## RbAsOF2 (P212121)
r2SCAN results
atomic volume: 17.7 A^3/atom

## GeSe2 (Ibam)
the Bethe-Salpeter equation (on r²SCAN's bands) results
Eb^BSE (lowest singlet exciton): 0.225 eV
energy difference ΔE between the first non-dark singlet state and the lowest singlet state: 225 meV
ΔEST: 61.4 meV

## ordered Cd0.25Zn0.75CN2 (C2)
HSE06 results
calculated VBM–CBM gap: 3.55 eV

## ZrTaB4 (P6/mmm)
r2SCAN results
atomic volume: 9.7 A^3/atom

## half-Heusler VFeSb
r2SCAN results
ρ_calc: 7.56 g/cm^3
decomposition energy (negative if stable): 66 meV atom⁻¹
energy of cohesion: 4.09 eV per atom
D(EF): 0.22 per eV per atom

## Pr2O2S (P-3m1)
r²SCAN+rVV10 results
shear modulus G: 59 GPa
Young's modulus: 151 GPa

## BaWON2(010) slab (Pna21)
r2SCAN results
surface formation energy: 1.02 J m⁻²

## Zr6RuOs2(211) slab (I4/mcm)
r2SCAN results
work function Φ: 3.62 eV

## ScZr5CuTe2 (Amm2), element: Te
r²SCAN+rVV10, harmonic results
r2SCAN frequency of the lowest optical mode at Γ (negative values denote imaginary frequencies): 100 1/cm
ω_max(Γ) (r2SCAN, no LO-TO splitting): 224 1/cm
lowest cell-doubling phonon frequency (r2SCAN, negative if imaginary): 65 1/cm
frequency of the leading phonon instability in r²SCAN (negative, 0 if no mode is unstable): 0 1/cm
highest lattice vibrational frequency from the r2SCAN meta-GGA: 263 1/cm
average phonon frequency (r2SCAN): 155 1/cm

## Li4NbO4 (P2/c)
r2SCAN results
atomic volume: 10.5 A^3/atom

## MgAl2S4 (R-3m)
r²SCAN+rVV10 results
bulk modulus B0: 43 GPa

## half-Heusler ZrPdPb
r2SCAN results
magnetic moment: 0.00 μB per atom

## Ge2As2S7 (Pna21)
HSE06 results
calculated VBM–CBM gap: 3.34 eV

## ErNbRu2 (Fm-3m)
r2SCAN results
ρ_calc: 11.29 g/cm^3
decomposition energy (negative if stable): 39 meV atom⁻¹
D(EF): 0.16 per eV per atom

## HfTi2C3(01-12) slab (P-3m1)
r2SCAN results
surface formation energy: 1.76 J m⁻²

## YZn10Al2 (Fmmm)
anisotropic Eliashberg theory in r²SCAN results
r2SCAN superconducting critical temperature from the anisotropic Eliashberg equations: 0.2 K